At the r²SCAN+rVV10//rev-vdW-DF2 level, the reaction Ir(C2H4)2(acac)* → Ir(CH3C(O)CC(CH3)O)(C2H4)2* + H* on Ir(111) precovered with 5.0 C2H5 per nm² (1.61 nm² cell, acac: acetylacetonate) (remark: the same calculation in rev-vdW-DF2 missed its lab check on clean surfaces' barriers; the barrier may be far too high, as the top wasn't joined to the reactant; any barrier to entering the layer is left out; no saddle, as the path falls straight to the products) shows an energy of the proposed path's top relative to the gas-phase reactant of 1.04 eV.
At the r²SCAN+rVV10//rev-vdW-DF2 level, the elementary step SiHCl3* → SiCl3* + H* on NiSi2(111) (Si termination) with CH2CHCH2 pre-adsorbed at 5.2 per nm² (1.15 nm² cell) (remark: the same calculation in rev-vdW-DF2 missed its lab check on clean surfaces' barriers; the layer has a lower arrangement that the search missed; the surface itself rearranges; the search may have missed a lower arrangement of the layer; no saddle was found on the path) shows an energy of the proposed path's top relative to the gas-phase reactant of 0.55 eV.